Crystal	Symmetry	Theory	Result	expt.
rocksalt BaS	-	vdW-DF-cx	D_calc 4.41 g/cc; energy relative to competing phases -296 meV/atom	density = 4.25 g/cm³ (given as specific gravity)
rhombohedral PbGe₃Te₄	#160	vdW-DF3-opt2	magnetic moment per atom 0.0 μB per atom	-
Th2Zn	I4/mcm	DFT-r2SCAN	magnetic moment per atom 0.0 μB per atom	-
tetragonal magnesium rhodium hydride MgRhH	#139	DFT-r2SCAN	resistivity ρ at 300 K 10 micro-ohm cm	-
L12 La3In	Pm-3m	DFT-PBE	magnetic moment per atom 0.0 μB per atom	-
cubic Ga₄GeS₄	#205	r2SCAN+rVV10	E_form -0.7 eV per atom	-
monoclinic H₅IO₃	#4	r2SCAN+D4	D_calc 2.88 g/cc; energy relative to competing phases 23 meV/atom	-
orthorhombic HF	#36	DFT-r2SCAN	maximum thickness-extensional electromechanical coupling k_t² 27.1 %; d33,max 16.2 pC/N; maximum longitudinal piezoelectric stress coefficient 0.99 C/m2; maximum e31,f 0.17 C/m2; maximum longitudinal piezoelectric voltage coefficient 280.5 mV m/N; largest ratio of the squared effective piezoelectric coefficient e31,f to the absolute permittivity 1.1 GPa	-